Calculated properties

GaAlAsBi in R3m | PBE | volume per atom 28.5 Å³/atom